compound & space group & system & theory & result \\
\hline
trigonal AlGa$_2$P$_3$ & P3m1, trigonal & cell parameters taken from Ga$_2$AlAs$_3$ & PET-OMAD-S+D3(BJ) (machine-learned potential) & shear modulus (VRH average) 42.06 GPa; VRH-averaged elastic modulus E 98.79 GPa; elastic stiffness coefficient c$_{11}$ 113.3 GPa; elastic stiffness coefficient c$_{12}$ 23.02 GPa; elastic stiffness coefficient c$_{13}$ 15.60 GPa; elastic stiffness coefficient c$_{33}$ 120.3 GPa \\
Ni3NCl3 & Pm-3m & - & PET-OMat-S (machine-learned potential) & shear modulus (VRH average) 40.25 GPa; VRH-averaged elastic modulus E 106.2 GPa; elastic stiffness coefficient c$_{11}$ 166.3 GPa; elastic stiffness coefficient c$_{12}$ 63.31 GPa; elastic stiffness coefficient c$_{44}$ 34.13 GPa \\
tetragonal ZnCdTe$_2$ & P$\bar{4}$m2, tetragonal & - & PET-MAD-S 1.6 (machine-learned potential) & shear modulus (VRH average) 18.69 GPa; VRH-averaged elastic modulus E 48.89 GPa; elastic stiffness coefficient c$_{11}$ 70.87 GPa; elastic stiffness coefficient c$_{12}$ 20.21 GPa; elastic stiffness coefficient c$_{13}$ 34.68 GPa; elastic stiffness coefficient c$_{33}$ 60.84 GPa \\
Ni6In2BiSb & Pmm2 & - & PET-OMat-S (machine-learned potential) & shear modulus (VRH average) 43.39 GPa; VRH-averaged elastic modulus E 115.9 GPa; ν$_H$ 0.335; longitudinal acoustic velocity (polycrystalline average) 4.333 km s⁻¹; transverse wave speed c$_T$ in a polycrystalline solid 2.158 km s⁻¹; Debye temperature Θ$_D$ from the average sound velocity 284.5 K \\
Co2PdNi & P21/m & - & MACE-MPA-0 (machine-learned potential) & shear modulus (VRH average) 81.97 GPa; VRH-averaged elastic modulus E 214.3 GPa; ν$_H$ 0.307; longitudinal acoustic velocity (polycrystalline average) 5.540 km s⁻¹; transverse wave speed c$_T$ in a polycrystalline solid 2.923 km s⁻¹; Debye temperature Θ$_D$ from the average sound velocity 422.1 K \\
MgWO4 & Cmcm & - & SevenNet-0 (machine-learned potential) & shear modulus (VRH average) 32.78 GPa; VRH-averaged elastic modulus E 80.08 GPa; ν$_H$ 0.222; longitudinal acoustic velocity (polycrystalline average) 4.128 km s⁻¹; transverse wave speed c$_T$ in a polycrystalline solid 2.469 km s⁻¹; Debye temperature Θ$_D$ from the average sound velocity 337.4 K \\
rhombohedral ZnMg$_3$Si$_2$O$_8$ & R$\bar{3}$m, rhombohedral & - & SevenNet-0 (machine-learned potential) & shear modulus (VRH average) 99.34 GPa; VRH-averaged elastic modulus E 250.2 GPa; elastic stiffness coefficient c$_{11}$ 310.1 GPa; elastic stiffness coefficient c$_{12}$ 113.2 GPa; elastic stiffness coefficient c$_{13}$ 97.19 GPa; elastic stiffness coefficient c$_{33}$ 323.7 GPa \\
orthorhombic CdZn$_2$Te$_3$ & Cmc2$_1$, orthorhombic & - & MACE-MPA-0 (machine-learned potential) & shear modulus (VRH average) 17.84 GPa; VRH-averaged elastic modulus E 46.97 GPa; ν$_H$ 0.316; longitudinal acoustic velocity (polycrystalline average) 3.502 km s⁻¹; transverse wave speed c$_T$ in a polycrystalline solid 1.815 km s⁻¹; Debye temperature Θ$_D$ from the average sound velocity 190.6 K \\